crystal & space group & case & functional & result \\
\hline
ScHf5 & P-62m & (10-10) surface, 4.8 Å film & r2SCAN meta-GGA & computed band gap 0.00 eV \\
HfSSe & P3m1 & sheet, 2 layers & HSE06@PBE & electron affinity 4.69 eV \\
BLaNNi & P4/nmm & (001) slab, 7.4 Å thick film & r2SCAN meta-GGA & density of states within about 0.2 eV of the Fermi level 0.557 states/eV per atom \\
ordered AlAs₀.₂₅P₀.₇₅ & P-43m & - & DFT (PBE) & mean electron effective mass 0.30 m_e \\